TeS2 (P-3m1, no. 164), -3% biaxial strain in the (0001) plane
functional: TPSSh
computed direct band gap: 0.991 eV

PBiO5 (C2/c, no. 15)
functional: GGA-PBEsol
remark: doubtful
average high-frequency dielectric constant: 4.718
long-wavelength index of refraction (isotropic average): 2.172

InFeB2O6 (R-3)
functional: r²SCAN+SOC
remark: not the ground state
computed VBM–CBM gap: 1.58 eV

ScTa2 (Fd-3m, no. 227)
functional: HSE
computed VBM–CBM gap: 0.00 eV